Computed values

According to r2SCAN, Ca on Al's site in InAl3P4 (space group P-43m) (an ordered alloy) has a shortest Ca–P bond length, q = 0 of 2.69 Å, an off-center displacement of Ca (charge state 0) of 0.26 Å, a shortest Ca–P bond length, q = -1 of 2.70 Å and an off-center displacement of Ca (charge state -1) of 0.04 Å.
At the DD-RSH-CAM level, Ca on Al's site in Ga3AlP4 (space group P-43m) (an ordered alloy) shows a shortest Ca–P bond length, q = 0 of 2.66 Å, an off-center displacement of Ca (charge state 0) of 0.35 Å, a shortest Ca–P bond length, q = -1 of 2.64 Å and an off-center displacement of Ca (charge state -1) of 0.04 Å.